Calculated properties

Zn in place of one Si atom in the top plane of the Mo/Si-terminated tetragonal MoSi2(110) surface; rev-vdW-DF2; Zn height above the topmost atoms of the clean surface: 0.26 Å; distance of Zn from the ideal lattice position: 0.27 Å; Zn–Si nearest-neighbour distance: 2.55 Å; Zn–Mo nearest-neighbour distance: 2.74 Å; Zn Bader charge: 0.12 e; largest atomic displacement in the host lattice: 0.10 Å